We ran r²SCAN on the recoil ejection of Ru from the surface of bare RuAl(110) surface (kick along the outward normal to the Ru atom, which has 4 Ru-Ru and 6 Ru-Al bonds to the surface and is outermost, 1.00 nm² cell at 0 K) and found that its mean length of its Ru-Ru bonds to the surface before the kick is 2.98 Å, its mean length of its Ru-Al bonds to the surface before the kick is 2.58 Å, its pre-recoil Bader charge Q$_B$ of the Ru that receives the kick is -1.75 e, its average Bader charge on the bonded Al neighbours prior to recoil is 1.78 e and its average Bader charge on the bonded Ru neighbours prior to recoil is -1.85 e.